{"formula": "Fe2PtPd", "sg": "P4/mmm", "case": "(001) biaxial strain, ε = +1.6%", "xc": "HSE06 hybrid DFT", "magnetic moment per atom [Bohr magnetons per atom]": 1.87}
{"formula": "ordered CaZnSi0.5Ge0.5", "sg": "C2/m", "xc": "DFT (PBEsol)", "longitudinal wave velocity of the polycrystalline aggregate [km s⁻¹]": 5.275, "vt (polycrystal) [km s⁻¹]": 3.257, "elastic Debye temperature θD [K]": 389.9}
{"formula": "ordered RbLiCdSe0.5S1.5", "sg": "C2", "xc": "HSE06 hybrid DFT", "calculated VBM–CBM gap [eV]": 2.86}
{"formula": "CuGa2AsS2", "sg": "I-4m2", "case": "-2% uniaxial strain along [100]", "xc": "HISS", "calculated Eg^dir [eV]": 1.696, "strain-induced change in total energy [meV per atom]": 3.183, "tension-positive uniaxial stress [GPa]": -2.580}
{"formula": "NbRhSn half-Heusler", "case": "uniaxially strained by +1.5% along [111]", "xc": "DFT-LDA", "calculated VBM–CBM gap [eV]": 0.64}
{"formula": "LuCoH6", "sg": "R-3m", "case": "(0001) biaxial strain, ε = +0.75%", "xc": "HSE06+BSE", "remark": "doubtful", "Eb^exc of the direct-exciton ground state [eV]": 0.488}
{"formula": "BaAsBS4", "sg": "C2/m", "xc": "SevenNet-0 (machine-learned potential)", "lowest zone-center optical phonon frequency (negative if imaginary) [cm-1]": -54.08}
{"formula": "ZnHfS2O", "sg": "Cc", "xc": "r2SCAN meta-GGA", "average ε∞": 7.009, "directionally averaged long-wavelength refractive index": 2.647}